DFT results

1. first transition state in the aqueous cleavage of the Si-O bond of Si(OH)2F-OH by H3PO4, 3 further explicit waters, etchant at 1 mol/L, associative path; at this point: Si-O forms: ωB97M-V/SMD//B3LYP-D4 Si-O Wiberg bond order (bond to the leaving group) 0.74, intrinsic atomic orbital charge on the central Si 1.95 e, intrinsic atomic orbital charge on the leaving O -0.92 e, Si-O Wiberg bond order (forming bond) 0.24
2. first intermediate in the aqueous cleavage of the Si-O bond of SiH2(OH)-OSiH3 (a cluster model of hydrogen silsesquioxane) by HF, 3 further explicit waters, etchant at 1 mol/L, associative path; at this point: adduct: ωB97M-V/SMD//B3LYP-D4 Si-O Wiberg bond order (bond to the leaving group) 0.51, intrinsic atomic orbital charge on the central Si 1.41 e, intrinsic atomic orbital charge on the leaving O -1.02 e, Si-F Wiberg bond order (new bond) 0.45
3. intermediate in the aqueous cleavage of the Si-O bond of SiH(SiH3)2-OH (a cluster model of silicon) by HF with H3O⁺, 3 further explicit waters, etchant at 1 mol/L, its parts already together, associative path; at this point: adduct: ωB97M-V/SMD//B3LYP-D4 Si-O Wiberg bond order (bond to the leaving group) 0.16, intrinsic atomic orbital charge on the central Si 0.69 e, intrinsic atomic orbital charge on the leaving O -0.76 e, Si-F Wiberg bond order (new bond) 0.50
4. fourth transition state in the aqueous cleavage of the Si-O bond of Si(OH)3-OAl(OH)2(H2O) (a cluster model of a silicate of Al) by water (helped by H3PO4), 3 further explicit waters, etchant at 1 mol/L, associative path; at this point: Si-O breaks: ωB97M-V/SMD//B3LYP-D4 Si-O Wiberg bond order (bond to the leaving group) 0.22, intrinsic atomic orbital charge on the central Si 1.90 e, intrinsic atomic orbital charge on the leaving O -0.91 e
5. first transition state in the aqueous cleavage of the Si-O bond of Si(OH)3-OC2H5 (a cluster model of deposited SiO2) by F⁻, 3 further explicit waters, etchant at 1 mol/L, associative path; at this point: Si-F forms: ωB97M-V/SMD//B3LYP-D4 Si-O Wiberg bond order (bond to the leaving group) 0.63, intrinsic atomic orbital charge on the central Si 1.89 e, intrinsic atomic orbital charge on the leaving O -0.79 e, Si-F Wiberg bond order (forming bond) 0.25
6. third intermediate in the aqueous cleavage of the Si-O bond of Si(CH3)(OH)2-OH (a cluster model of a low-k organosilicate) by HF, 3 further explicit waters, etchant at 1 mol/L, associative path; at this point: adduct: ωB97M-V/SMD//B3LYP-D4 Si-O Wiberg bond order (bond to the leaving group) 0.32, intrinsic atomic orbital charge on the central Si 1.84 e, intrinsic atomic orbital charge on the leaving O -0.73 e, Si-F Wiberg bond order (new bond) 0.52
7. intermediate in the aqueous cleavage of the Si-O bond of Si(OH)-O at a corner of the cube Si8O12, whose other corners bear H (a cluster model of SiO2) by HF, 3 further explicit waters, etchant at 1 mol/L, associative path; at this point: adduct: ωB97M-V/SMD//B3LYP-D4 Si-O Wiberg bond order (bond to the leaving group) 0.66, intrinsic atomic orbital charge on the central Si 1.89 e, intrinsic atomic orbital charge on the leaving O -1.00 e, Si-F Wiberg bond order (new bond) 0.35
8. the third transition state in the aqueous cleavage of the Si-O bond of Si(OSi(OH)3)(OH)2-OSi(OH)3 (a cluster model of SiO2) by water, 3 further explicit waters, in pure water, associative path; at this point: Si-O breaks: ωB97M-V/SMD//B3LYP-D4 (remark: a structure keeps a stray imaginary mode) Si-O Wiberg bond order (bond to the leaving group) 0.23, intrinsic atomic orbital charge on the central Si 1.90 e, intrinsic atomic orbital charge on the leaving O -0.86 e